{"compound": "MgC2", "space_group": "P42/mnm", "system": "Ag substituting for Mg, 1 in 16", "method": "DFT-HSE06", "computed HOMO-LUMO gap [eV]": 1.542, "total spin moment per cell [Bohr magnetons]": 1, "max. atomic spin moment ms [Bohr magnetons]": 0.409}
{"compound": "metacinnabar (mercury sulfide)", "system": "Re_Hg defect, 1/16 substitution", "method": "DFT (LDA)", "computed HOMO-LUMO gap [eV]": 0.000}
{"compound": "Co4B6O13", "space_group": "I-43m", "system": "Bi substituting for Co, 1 in 8", "method": "B3LYP", "remark": "not the ground state; doubtful: the run may have ended in a false, metastable or unconverged electronic or spin state", "computed HOMO-LUMO gap [eV]": 0.000}
{"compound": "rhombohedral BaLa₂RuO₆", "space_group": "R-3, rhombohedral", "system": "Lu_La defect, 1/8 substitution", "method": "DFT-HSE06", "computed HOMO-LUMO gap [eV]": 2.094, "total spin moment per cell [Bohr magnetons]": 8, "max. atomic spin moment ms [Bohr magnetons]": 1.621}
{"compound": "monoclinic In₃Ga₂AlAs₆", "space_group": "Pm, monoclinic", "system": "Bi_As defect (site 4 of 6), 1/24 substitution", "method": "DFT-r2SCAN", "computed HOMO-LUMO gap [eV]": 0.100}
{"compound": "tetragonal CsCaHF₂", "space_group": "P4/mmm, tetragonal", "system": "Bi_Ca defect, 1/6 substitution", "method": "DFT-HSE06", "computed HOMO-LUMO gap [eV]": 1.696, "total spin moment per cell [Bohr magnetons]": 1, "max. atomic spin moment ms [Bohr magnetons]": 0.191}
{"compound": "rhombohedral AcCd₂BiO₆", "space_group": "R3, rhombohedral", "method": "RS-DDH", "computed HOMO-LUMO gap [eV]": 2.584}
{"compound": "monoclinic Ge₂Sb₄S₃Te₅", "space_group": "Cm, monoclinic", "method": "DFT-HSE06", "computed HOMO-LUMO gap [eV]": 0.082}
{"compound": "rhombohedral In₃Ga₄PAs₆", "space_group": "R3m, rhombohedral", "system": "neutral V_As defect (site 6 of 6), supercell of 42 atoms", "method": "DFT-HSE06", "computed HOMO-LUMO gap [eV]": 0.000}
{"compound": "TaTe4", "space_group": "C2/c", "system": "Ga substituting for Ta, 1 in 6", "method": "DFT-r2SCAN", "computed HOMO-LUMO gap [eV]": 0.000}
{"compound": "β-WSnO₄", "system": "In_Sn defect, 1/4 substitution", "method": "PBE0", "computed HOMO-LUMO gap [eV]": 2.300, "total spin moment per cell [Bohr magnetons]": 1, "max. atomic spin moment ms [Bohr magnetons]": 0.484}
{"compound": "tetragonal CuIn₃P₂Te₂", "space_group": "P-4m2, tetragonal", "system": "S_P defect, 1/8 substitution", "method": "r²SCAN+D3(BJ)", "computed HOMO-LUMO gap [eV]": 0.000}
{"compound": "chalcopyrite AgInSe2", "space_group": "I-42d", "system": "Cr substituting for In, 1 in 8", "method": "DFT-HSE06", "computed HOMO-LUMO gap [eV]": 0.000, "total spin moment per cell [Bohr magnetons]": 3, "max. atomic spin moment ms [Bohr magnetons]": 3.356}
{"compound": "triclinic Sn₂Ge₅Si₉", "space_group": "P1, triclinic", "method": "GFN1-xTB (tight binding)", "computed HOMO-LUMO gap [eV]": 0.174}
{"compound": "minium (red lead)", "system": "Ir_Pb defect (6-fold site), 1/12 substitution", "method": "r²SCAN+rVV10", "computed HOMO-LUMO gap [eV]": 0.100}
{"compound": "trigonal Zn₃SSe₂", "space_group": "P31m, trigonal", "system": "Fe_Zn defect (next to 4 Se), 1/18 substitution", "method": "DFT-HSE06", "computed HOMO-LUMO gap [eV]": 2.433, "total spin moment per cell [Bohr magnetons]": 4, "max. atomic spin moment ms [Bohr magnetons]": 3.534}
{"compound": "In5GaSb6", "space_group": "P2", "system": "neutral Sb vacancy (next to 4 In), 24-atom cell", "method": "DFT-r2SCAN", "computed HOMO-LUMO gap [eV]": 0.000}
{"compound": "monoclinic NaH₂S₂O₄", "space_group": "C2, monoclinic", "system": "Br_S defect (3-fold site), 1/8 substitution", "method": "DSH", "computed HOMO-LUMO gap [eV]": 4.619, "total spin moment per cell [Bohr magnetons]": 1, "max. atomic spin moment ms [Bohr magnetons]": 0.358}
{"compound": "hexagonal Rb₆HgS₄", "space_group": "P6₃mc, hexagonal", "system": "P_S defect (8-fold site), 1/16 substitution", "method": "DFT-HSE06", "computed HOMO-LUMO gap [eV]": 1.238, "total spin moment per cell [Bohr magnetons]": 1, "max. atomic spin moment ms [Bohr magnetons]": 0.500}
{"compound": "monoclinic BaInTaO₅", "space_group": "C2/c, monoclinic", "system": "neutral In_Ta defect, supercell of 32 atoms", "method": "DD-RSH-CAM", "computed HOMO-LUMO gap [eV]": 3.813, "total spin moment per cell [Bohr magnetons]": 2, "max. atomic spin moment ms [Bohr magnetons]": 0.827}
{"compound": "triclinic TaNb₅AsP₅", "space_group": "P1, triclinic", "system": "Te_As defect, 1/4 substitution", "method": "DFT-HSE06", "remark": "doubtful: the cell isn't fully relaxed", "computed HOMO-LUMO gap [eV]": 0.000}
{"compound": "triclinic Hf₂ZrSn₂Se₁₀", "space_group": "P-1, triclinic", "system": "Br_Se defect (next to 1 Hf and 2 Sn), 1/20 substitution", "method": "r²SCAN+D3(BJ)-ATM", "computed HOMO-LUMO gap [eV]": 0.000}
{"compound": "stannite-type CZTS", "system": "Nb_Sn defect, 1/4 substitution", "method": "DFT-r2SCAN", "computed HOMO-LUMO gap [eV]": 0.000}
{"compound": "CaCuBi", "space_group": "Pnma", "method": "DFT-r2SCAN", "remark": "doubtful: it relaxed to a cell whose proportions differ from the given one's by over 8%", "computed HOMO-LUMO gap [eV]": 0.000}